First-principles data

Q: What does optB88-vdW//rev-vdW-DF2 give for the elementary step Mo(OH)Cl4* → MoOCl4* + H* on β-Mo2N(001) (Mo/N termination) (remark: the same calculation in rev-vdW-DF2 missed its lab check)?
A: The barrier height from the adsorbed reactant to the transition state is 1.17 eV.

Q: What does r²SCAN give for an O atom (bonded to 1 In, 1 Ga and 1 Zn at 1.82 to 2.06 Å) in amorphous InGaZnO4 (cooled at 270 K/ps) (defect-free, quenched sample 5) (remark: such values missed their lab check; a learned potential made the glass)?
A: The ¹⁷O quadrupole coupling C_Q (eQV_zz/h) is 6.23 MHz and the asymmetry ηQ of the quadrupole coupling tensor is 0.51.

Q: What does r²SCAN give for interstitial N2 in amorphous In-Zn-O (In:Zn = 1:2) (defect charge 0, in molecular form as N2, without metal–nitrogen bonding) (remark: a learned potential made the glass)?
A: The nitrogen–nitrogen bond length is 1.096 Å, the largest harmonic vibrational wavenumber with only the defect atoms free to move is 2358 cm^-1 and the mean q_Bader of that N is -0.05 e.

Task: estimate the HSE result for a W interstitial in 4H-carborundum (4H polytype, charge +1, spin 1/2, about C3v symmetry, nucleus: C with 4 Si at 1.82 to 2.05 Å and 1 W at 2.19 Å, 2.19 Å from the atom with the most spin, mean of 3 alike).
Answer: isotropic ¹³C hyperfine coupling constant 0.10 MHz, dipolar part of the ¹³C hyperfine interaction, (A∥ − A_iso)/2 5.45 MHz, net spin within the atom's Voronoi cell 0.066 electrons, local s-channel spin population (PAW-sphere projection) 0.001 electrons and spin-up minus spin-down p occupation in the atom's PAW sphere 0.027 electrons

Task: estimate the r2SCAN+rVV10 result for wz-Ga0.75Sc0.25N with a cation-site B concentration of 16.7% (stress-free, one Ga28Sc12B8N48 SQS, homogeneous ferroelectric reversal along the path through the layered-hexagonal nonpolar reference).
Answer: ferroelectric polarization Ps along c, half of the total reversal 2P_s 123.3 μC/cm², mean anion–cation relative displacement 1.126 Å and effective charge of an anion over its travel -3.01 e

Task: estimate the r²SCAN result for the Σ35 (513)[11-2] symmetric tilt grain boundary in bcc Mo (remark: this method missed its lab check).
Answer: grain boundary energy 2.251 J/m2 and grain boundary excess volume per unit area 0.30 Å

Task: estimate the r2SCAN+rVV10 result for the etch step (*N)2(*NH)Si(NH2) + HF(g) → (*N)2SiF(NH2)···*NH2 (HF adding across the Si-N back bond (to *NH)) on a-Si3N4 with 4.3 NH2/nm² and 4.3 NH/nm² (at the Si that starts bonded to N at 1.71, N at 1.71, N at 1.81 and N at 1.85 Å, 1.16 nm² cell) (remark: this method missed its lab check on barriers; a lower path may exist; its edge-sharing tetrahedra may be unusually reactive; one patch of a glass that a learned potential made; one site of one small amorphous model; the surface is metastable, as it has a lower form).
Answer: barrier height ΔE‡ above the adsorbed pre-reaction complex 1.67 eV and saddle-point energy relative to the separated-reactant asymptote 0.73 eV

Task: estimate the harmonic transition-state theory on optB88-vdW//rev-vdW-DF2 result for the surface reaction NH2(ads) + O(ads) → NH(ads) + OH(ads) on Al/Co-terminated CoAl(110) (remark: the same calculation in rev-vdW-DF2 missed its lab check on barriers; a lower minimum lies just before the saddle).
Answer: log₁₀(k1/s⁻¹), forward step, per site with θ = 1 for each adsorbed reactant, T = 200 °C 4.2, log₁₀(k1/s⁻¹), forward step, per site with θ = 1 for each adsorbed reactant, T = 300 °C 5.8 and log₁₀(k1/s⁻¹), forward step, per site with θ = 1 for each adsorbed reactant, T = 400 °C 6.9

Task: estimate the RPBE on r2SCAN+rVV10 geometries result for lone Y adatom on a suspended 1H-MoS2 sheet, one layer thick, with a 21.8° tilt boundary of pentagons and heptagons with S-S bonds (remark: not checked against measurements; assumes that the spin changes freely; leaving the opening costs more).
Answer: energy barrier for passing through the monolayer from the landing site 1.19 eV

Q: What does optB88-vdW//r2SCAN+rVV10 give for Mo(C6H6)2 adsorbed on a full inhibitor layer of aniline (bound by aniline → C6H6N* + ½ H2; 2.0 per nm²) on clean tungsten (110) surface (1.48 nm² surface unit cell) (remark: not checked against measurements; a structure isn't fully relaxed)?
A: The adsorption energy for molecular (undissociated) adsorption, negative if favourable is -0.98 eV.

Task: estimate the transition-state theory on ωB97M-V//PBE0-D3(BJ) result for the gas-phase reaction Ga(iPr)3 + NH3 → Ga(iPr)2(NH2) + C3H8 (remark: not checked against measurements; the barrier from the reactants' complex may be much higher).
Answer: decadic logarithm of the rate per molecule (s⁻¹) at T = 200 °C with 100 Pa of the co-reactant -4.8, decadic logarithm of the rate per molecule (s⁻¹) at T = 300 °C with 100 Pa of the co-reactant -3.5 and decadic logarithm of the rate per molecule (s⁻¹) at T = 400 °C with 100 Pa of the co-reactant -2.6

Q: What does RPBE//rev-vdW-DF2 give for a MoO2 surface species on tetragonal MoSi2(110) with Mo and Si in the outermost layer (remark: the same calculation in rev-vdW-DF2 missed its lab check)?
A: The ΔE_ads (negative for stable adsorption) is -4.22 eV and the E_form (ref. Mo(s), H2O(g), H2(g)) is -0.63 eV.

Q: What does HSE06 on r2SCAN+rVV10 geometries give for polar orthorhombic (Pca21) Hf0.5Zr0.5O2 with Mg on 3.12% of the cation sites and compensating vacancies on 1.56% of the O sites (stress-free, one quasi-random Zr16Hf15MgO63 cell, lowest unconstrained path found for polarization reversal in 32 formula units) (remark: not checked against measurements; its saddle is one of uniform reversal)?
A: The ferroelectric switching energy barrier is 43.8 meV per formula unit.

Q: What does RPBE//r2SCAN+rVV10 give for the reaction In* + 3 F* + 3 SiCl4(g) → In vacancy + InCl3(g) + 3 SiFCl3(g) at a top In atom (originally bonded to 6 F) on InF3(01-12) (1.17 nm² cell) (remark: r2SCAN+rVV10 missed its lab check on which materials etch)?
A: The overall reaction energy per atom removed is 0.27 eV.

Task: estimate the r²SCAN result for an ordered alloy with Ga on 1 of 16 Si sites in Si [Fd-3m] (neutral Si15Ga cell of symmetry F-43m, in tension along [111], other stresses relaxed).
Answer: true stress σ at a tensile strain of 1% 1.36 GPa, true stress σ at a tensile strain of 2.5% 3.55 GPa, true stress σ at a tensile strain of 5% 7.37 GPa, true stress σ at a tensile strain of 7.5% 11.2 GPa, true stress σ at a tensile strain of 10% 14.6 GPa and true stress σ at a tensile strain of 12.5% 17.5 GPa

Q: What does r2SCAN on r2SCAN+rVV10 geometries give for a surface Rh atom (bonded to H and 9 Rh; level with the adsorbate-free surface's top heavy atom; one of 3 alike) beside adsorbed atomic H on adsorbate-free Rh(111) (areal coverage of 1.01 per square nanometer)?
A: The ground-state q_Bader(Rh) is 0.00 e and the Bader charge of Rh with the core hole (hole charge included) is -0.12 e.

Task: estimate the PBEsol on r2SCAN geometries result for a Ru substitutional on Si in tungsten silicide [I4/mmm] (rich conditions defined by equilibrium with the elemental solids or by vacancy formation energies falling to zero, other intermetallic or compound phases disregarded) (remark: not checked against measurements; may not be converged with the cell's size).
Answer: heat of solution of bulk ruthenium at the W-rich limit 2.57 eV and heat of solution of bulk ruthenium at the Si-rich limit 3.24 eV

Q: What does ωB97M-V/SMD//B3LYP-D4 give for Ti silicate Ti-O bond cleavage by HCl (Ti(OH)3-OSi(OH)3 cluster, water as solvent) (1 M pre-complexed etchant, +3 explicit H2O, new metal-ligand bond forms first) (remark: this method missed its lab check; the change with temperature is unreliable; the metal has fewer neighbors than in many solids, so may react far more easily than its film; the metal may hold too few waters; ωB97M-V's barriers on metals are below measured ones; forms with a further bridge, which can be much lower, were left out)?
A: The ΔG‡ at 80 °C (maximum rise in G from the reactants or any prior minimum) is 41.9 kJ mol⁻¹ and the log10 of the reaction rate per bond in 1/s from the Eyring equation at 80 °C with the preassociated etchant complex at 1 M is 6.7.

Task: estimate the HSE06-D3//r2SCAN+rVV10 result for PH3 adsorbed at the a-Al2O3 surface with an F density of 7.2 per nm² (adsorbed without dissociation, 0.90/nm²) (remark: not checked against measurements; one small patch, and a learned potential made the glass; the surface is metastable, as it has a lower form).
Answer: binding energy to the surface (negative if bound) -0.94 eV

Task: estimate the binary-encounter-Bethe (BEB) theory on Hartree-Fock orbitals with an ωB97M-V threshold result for gaseous MoO2Cl(OEt) (name: chloro(ethoxo)dioxomolybdenum) (remark: not checked against measurements; Hartree-Fock's electronic state may differ from DFT's).
Answer: ⟨σ_ion v⟩ for Maxwellian electrons at kT_e = 2 eV 1.1e-16 m³/s, ⟨σ_ion v⟩ for Maxwellian electrons at kT_e = 3 eV 1.4e-15 m³/s, ⟨σ_ion v⟩ for Maxwellian electrons at kT_e = 5 eV 1.2e-14 m³/s and ⟨σ_ion v⟩ for Maxwellian electrons at kT_e = 10 eV 8e-14 m³/s

Q: What does r2SCAN on HSE06 geometries give for a vacancy of Zn next to interstitial H in wurtzite ZnO [P63mc] (charge 0, spin 1/2, about C1 symmetry, nucleus: O with 4 Zn at 1.95 to 1.99 Å, 3.02 Å from the atom with the most spin) (remark: in a test radical the isotropic part was over 25% off the all-electron value)?
A: The ¹⁷O Fermi contact term is -4.89 MHz and the b(¹⁷O) in A∥ = a + 2b is -7.75 MHz.

Task: estimate the r2SCAN+rVV10 with PBEsol's Born charges and ε∞ result for SrTiO3 (perovskite, 8 f.u. cell, 1 C in place of Ti) (stress-free, space group P1, pseudocubic axes a ≤ b ≤ c, single domain at 0 K and fixed strain) (remark: this method missed its lab check; the cell is polar, so this may be a frozen ferroelectric's response; omits the quantum motion that keeps real SrTiO3 non-polar).
Answer: dielectric constant along b between fields of ±1 MV/cm 105, P_ind along b (E = 1 MV/cm, stiffer sense) 7.16 μC/cm², volumetric capacitive energy density at 1 MV cm⁻¹ along b, for the field sign giving the smaller induced polarization 3.25 J/cm³, field-induced polarization at 1 MV/cm along b in the softer sense 11.34 μC/cm² and stored energy density at 1 MV/cm along the b axis for the softer field polarity 5.21 J/cm³

Q: What does harmonic transition-state theory on optB88-vdW//rev-vdW-DF2 give for the elementary step CH3CCH2* → CH3CCH* + H* over the silicon-terminated (021) facet of C49-phase TiSi2 (axis convention a < c < b) (remark: the same calculation in rev-vdW-DF2 missed its lab check on barriers)?
A: The base-10 logarithm of the forward reaction rate constant in s⁻¹ at 200 °C is 7.9, the base-10 logarithm of the forward reaction rate constant in s⁻¹ at 300 °C is 8.7, the base-10 logarithm of the forward reaction rate constant in s⁻¹ at 400 °C is 9.4 and the log₁₀(k_−1/s⁻¹), reverse step, per site with θ = 1 for each reacting adsorbate, T = 300 °C is 8.0.

Task: estimate the r²SCAN result for a Ga atom (bonded to 4 O; 3.99 Å from the defect) at interstitial H (charge -1; as a hydroxyl; nearest metals Ga at 2.6 Å, Ga at 2.6 Å, In at 2.8 Å, Ga at 3.1 Å and Ga at 3.1 Å) in amorphous In-Ga-O with In:Ga = 1:5 (remark: such values missed their lab check; a learned potential made the glass; metals trap two of the electrons, and in HSE06 such forms are almost never as stable as charge +1).
Answer: C_Q (e²qQ/h) of ⁷¹Ga 16.3 MHz and asymmetry ηQ of the quadrupole coupling tensor 0.66

Q: What does ωB97M-V/SMD//B3LYP-D4 give for the first intermediate in the aqueous cleavage of the Si-Si bond of SiH(OH)-Si on an edge of a ten-atom cage cut from silicon and capped with H, as on a (100) face (a cluster model of silicon) by HF2⁻ (3 further explicit waters, etchant at 1 mol/L, associative path; at this point: adduct)?
A: The Si-Si Wiberg bond order (bond to the leaving group) is 0.91, the IAO charge on the central Si atom is 0.85 e, the IAO charge q(Si) of the leaving atom is -0.01 e and the bond order (Wiberg) of the new Si–F linkage is 0.32.

Task: estimate the r2SCAN+rVV10 result for Mg+Hf co-substituted rocksalt GaN (cation-site fractions: 12.5% Mg, 12.5% Hf) (zero pressure, one Ga36Mg6Hf6N48 SQS).
Answer: effective coordination of Ga atoms 5.9, average bond length of Ga 2.118 Å, effective coordination of Hf atoms 5.9, average bond length of Hf 2.170 Å, effective coordination of Mg atoms 5.9 and average bond length of Mg 2.192 Å

Task: estimate the PBEsol + Landauer transport result for the asymmetric 48.9° grain boundary (1 -4 0)/(-10 -2 7) (Σ51) in bcc Ta (remark: the same calculation in r2SCAN missed its lab check; a lower structure may exist; may depend on the cell's size; a form of nearly equal energy has another resistance).
Answer: RA product 1.05 fΩ m², average reflection probability R for electrons incident from the (1 -4 0) grain 65.7 %, average reflection probability R for electrons incident from the (-10 -2 7) grain 64.9 % and area-normalised Landauer conductance, G/A 0.6208 ×10¹⁵ S/m²

Q: What does HSE give for a Cr interstitial in polar orthorhombic hafnium dioxide [Pca21] (remark: a lower state may be missing; a further charge may be stable; a charge may not be stable; the carriers may be the host's own; this method missed its lab check)?
A: The highest stable defect charge state is 5 e.

Q: What does rev-vdW-DF2 give for the transition state for diffusion of P into the Al-terminated γ-TiAl(110) surface (indices of the four-atom cell, 1.5 P atoms/nm², between its most stable site on the surface and that up to 2.15 Å deep) (remark: the saddle leads to a state with a displaced host atom)?
A: The lower transverse-mode frequency of phosphorus in the rigid-lattice approximation is 245 cm^-1 and the P vibrational frequency (higher of two transverse modes, frozen lattice) is 349 cm^-1.

Q: What does r²SCAN give for the S-decorated Σ3(111)/[1-10] coherent twin GB in fcc-Cu (solute concentration per unit boundary area: 1.51 nm⁻²) (remark: this method missed its lab check; the solute's site lies off the boundary plane)?
A: The segregation energy at the most stable site, relative to the most stable site in bulk Cu (negative = bound) is -0.01 eV.

Q: What does HSE06 on r2SCAN+rVV10 geometries give for an (100)-oriented 180° domain boundary in polar orthorhombic Hf0.5Zr0.5O2, space group Pca2_1 (with the tetragonal pattern kept and the polar layers in register, cations ordered in planes that alternate along c, at -3% biaxial strain across the polar axis) (remark: not checked against measurements; the cell's two walls differ)?
A: The domain wall energy per unit area is 265 mJ/m² and the barrier for the whole wall to move one step, with oxygen staying in its cation tetrahedron is 62.7 mJ/m².

Task: estimate the ωB97M-V/SMD//B3LYP-D4 with no outer waters result for aqueous-phase [MgF(H2O)5]+ (six-coordinate octahedral, total spin 0).
Answer: HOMO level -11.488 eV, lowest unoccupied molecular orbital (LUMO) energy (state may be diffuse) 0.444 eV, Gibbs energy of solvation in a continuum solvent -355.4 kJ mol⁻¹ and μ (center-of-mass origin) 8.93 D